First-principles data

Crystal	Space group	Case	Functional	Remark	Result
Ta$_{3}$TiRu$_{2}$Rh$_{2}$Co$_{4}$Al$_{4}$	Fmm2, #42	-	PBEsol	-	crystal density 10.29 g cm⁻³; ⟨d$_{NN}$⟩ 2.590 Å; lattice parameter a 8.463 Å; cell length b 8.464 Å; unit-cell edge length c 12.09 Å; average nearest-neighbor distance around Ti (CN = 8) 2.590 Å
ordered AgGa$_{0.5}$Al$_{0.5}$Se$_{2}$	I$\bar{4}$, #82	tin-for-aluminum substitution, 1 in 4	r2SCAN	-	lattice parameter a 6.024 Å; unit-cell edge length c 11.18 Å; avg. dopant–NN distance (4 neighbors) 2.690 Å; lattice volume change on a per-atom basis 2.607 %
Li$_{2}$AgAsSe$_{4}$	I$\bar{4}$2m, #121	-	PET-MAD-S 1.6 (machine-learned potential)	-	C$_{44}$ 14.02 GPa; highest zone-center phonon frequency of the computed cell 375.9 cm-1; Poisson's ratio (Voigt–Reuss–Hill average) 0.339; polycrystalline longitudinal elastic wave velocity v$_{l}$ 3.356 km/s; polycrystalline transverse sound velocity 1.655 km/s; elastic-constant Debye temperature T$_{D}$ 191.4 K
(1 0 0) Mn$_{2}$Ga$_{5}$ surface	P4/mbm, #127	4.3 Å film	HSE06	-	calculated band gap 0.0 eV
ErCoIn$_{5}$	P4/mmm, #123	-	r2SCAN	doubtful	near-Fermi-level density of states (DOS, window half-width ≈ 0.4 eV) 0.655 states/eV per atom
H$_{3}$CdSI$_{3}$	P1, #1	two-dimensional crystal, 4 layers	HSE06+D3	doubtful	electron affinity 2.9 eV
(1 0 0) YRhAu$_{2}$ surface	I$\bar{4}$m2, #119	6.2 Å film	HSE06	-	electron work function 3.8 eV
Sr$_{3}$VSi$_{2}$O$_{8}$	P$\bar{3}$m1, #164	neutral vacant strontium site (6-fold site), 42-atom cell	PBEsol	-	net spin magnetization integrated over the cell 7 Bohr magnetons; largest local spin magnetic moment μ$_{spin}$ 2.046 Bohr magnetons